With r²SCAN + Landauer transport, we obtain for NiAl (CsCl structure) Σ3 (112)[1-10] STGB containing Zn substituted for Ni (solute coverage of 1.24 nm⁻²) (remark: this method missed its lab check on pure metals' clean boundaries; may not be converged) a RA_doped − RA_clean of 0.019 fΩ m², a specific resistance (resistance × area) of 0.310 fΩ m², a mean electron reflection probability of 24.5 % and a G/A (Landauer) of 0.7910 ×10¹⁵ S/m².
With LAK + Landauer transport, we obtain for O in an interstitial site of the Σ3 (111)[1-10] symmetric tilt boundary of CsCl-type RuAl (solute coverage of 3.24 nm⁻²) (remark: the same calculation in r2SCAN missed its lab check on pure metals' clean boundaries; may not be converged) a RA_doped − RA_clean of -0.33 fΩ m², a specific resistance (resistance × area) of 1.20 fΩ m², a mean electron reflection probability of 62.5 % and a G/A (Landauer) of 0.5201 ×10¹⁵ S/m².
Calculations on C in bcc Mo (at the Σ7 (321)[-111] STGB) (interstitial segregant, 2.69 atoms/nm² of boundary) with PBEsol + Landauer transport (remark: the same calculation in r2SCAN missed its lab check on pure metals' clean boundaries; the solute changed the boundary's structure; may not be converged) yield a RA_doped − RA_clean of 0.040 fΩ m², a specific resistance (resistance × area) of 0.779 fΩ m², a mean electron reflection probability of 49.0 % and a G/A (Landauer) of 0.6286 ×10¹⁵ S/m².
Calculations on F at the asymmetric 35.4° grain boundary (1 -4 1)/(-11 -4 5) (Σ27) in L12 Al3Sc (lowest arrangement found, 1.88 solute atoms per nm²) with LAK + Landauer transport (remark: the same calculation in r2SCAN missed its lab check on pure metals' clean boundaries; the solute changed the boundary's structure) yield a RA_doped − RA_clean of 0.214 fΩ m², a specific resistance (resistance × area) of 2.00 fΩ m², a R̄ (incident from (1 -4 1) grain) of 53.8 %, a R̄ (incident from (-11 -4 5) grain) of 52.7 % and a G/A (Landauer) of 0.2665 ×10¹⁵ S/m².
With LAK + Landauer transport, we obtain for Ni at the Σ11 (113)[1-10] STGB of Cu (fcc) (Cu-site substitution, solute areal density 4.72 nm⁻²) (remark: the same calculation in r2SCAN missed its lab check on pure metals' clean boundaries; the solute hardly binds there; the solute's site lies off the boundary plane; may not be converged) a RA_doped − RA_clean of 0.069 fΩ m², a specific resistance (resistance × area) of 0.136 fΩ m², a mean electron reflection probability of 13.3 % and a G/A (Landauer) of 0.9808 ×10¹⁵ S/m².
With r²SCAN + Landauer transport, we obtain for manganese at a Σ5 coincidence-site-lattice symmetric tilt boundary in fcc Rh, (210) plane and [001] tilt axis (Rh-site substitution, solute areal density 1.24 nm⁻²) (remark: this method missed its lab check on pure metals' clean boundaries; what a magnetic solute adds depends strongly on the functional; may not be converged) a RA_doped − RA_clean of 0.051 fΩ m², a specific resistance (resistance × area) of 0.360 fΩ m², a mean electron reflection probability of 45.9 % and a G/A (Landauer) of 1.275 ×10¹⁵ S/m².
Calculations on H at the interface of a Σ7 (0001) twist bicrystal of hcp Ru (interstitial segregant, 2.26 atoms/nm² of boundary) with LAK + Landauer transport (remark: the same calculation in r2SCAN missed its lab check on pure metals' clean boundaries; may not be converged) yield a RA_doped − RA_clean of 0.014 fΩ m², a specific resistance (resistance × area) of 0.647 fΩ m², a mean electron reflection probability of 52.3 % and a G/A (Landauer) of 0.8083 ×10¹⁵ S/m².
Calculations on the Mg-doped Σ3 (112)[1-10] symmetric tilt grain boundary of fcc Al (Al-site substitution, solute areal density 2.56 nm⁻²) with PBEsol + Landauer transport (remark: the same calculation in r2SCAN missed its lab check on pure metals' clean boundaries; the solute changed the boundary's structure; may not be converged) yield a RA_doped − RA_clean of 0.016 fΩ m², a specific resistance (resistance × area) of 0.312 fΩ m², a mean electron reflection probability of 31.8 % and a G/A (Landauer) of 1.020 ×10¹⁵ S/m².